Calculated properties

Q: What does PBEsol give for CdFeOS (space group R3m)?
A: The volume is 13.9 Å³/atom.

Q: What does PBEsol give for Cd5S4Se (space group Cm) (+3% biaxial strain in the (010) plane, other dimensions held)?
A: The calculated smallest direct gap is 0.623 eV.

Q: What does LDA give for ordered InP0.25As0.75 (space group Pmm2, No. 25)?
A: The lattice constant a is 4.219 Å, the lattice constant b is 8.442 Å, the lattice constant c is 5.969 Å, the density is 5.584 g/cm³ and the mean distance to the nearest neighbour is 2.566 Å.

Task: estimate the PET-OMat-S (machine-learned potential) result for Mn2PCl (space group R-3m, No. 166) (external pressure of 1.5 GPa) (remark: doubtful: it relaxed to a cell whose proportions differ from the given one's by over 8%).
Answer: volume 16.4 Å³/atom

Task: estimate the PBE result for ordered MoSe0.25Te1.75 (space group P3m1, No. 156) ((0001) plane strained biaxially by +0.5%).
Answer: calculated smallest direct gap 0.596 eV

Q: What does PBEsol give for CoTiGe (space group P-62m, No. 189) ((0001) plane strained biaxially by +1.6%)?
A: The net magnetic moment is 0.14 μB/atom.

Task: estimate the PBEsol result for Sn5Si9 (space group R3m, No. 160).
Answer: formation energy 0.15 eV/atom

Task: estimate the RPBE result for CdMgGe2P4 (space group I-4, No. 82) ((001) plane strained biaxially by +2.4%).
Answer: mean electron effective mass 0.11 m_e